Simulation summary

Br₂I₂RbTl (No. 40) by HSE → net magnetization 0.00 μB/atom
AgCsF₆ (No. 132) by r²SCAN → calculated minimum direct band gap 2.19 eV
CaCdSe2 (Pmn21) by r²SCAN → volume per atom 27.6 Å³ per atom
Bi₂GaSnTe₆ (No. 11) by r2SCAN+rVV10 → volume per atom 33.4 Å³ per atom